Simulation summary

crystal  space group  case  method  remark  result
α-cristobalite SiO2(101) surface with 4.9 F atoms per nm²  -  N atom (in C6H18N3Zr; bonded to 2 C and Zr, and to Si of the surface) of reacted Zr(NMe2)4 (split into C6H18FN3Zr (with F from the slab, on O and Si) and C2H6N (on Si)), θ = 0.61 nm⁻²  HSE06 ΔSCF on r2SCAN+rVV10 geometries  not checked against measurements; other products may be lower  change in N 1s binding energy from that of N bonded to 2 C and Zr in tetrakis(dimethylamino)zirconium vapour 2.40 eV
AlSb  F-43m  recoiling Al atom, bonded to 4 Sb, 144-atom cell at 0 K, kicked about 3° off [110], 38° from pointing at a bonded neighbour, on a line that passes 0.2 Å from the Al atom 4.4 Å ahead, one trajectory after a recoil of 11.9 eV  HSE06 on r2SCAN geometries  not checked against measurements  total formation energy of the relaxed residual defects 2.66 eV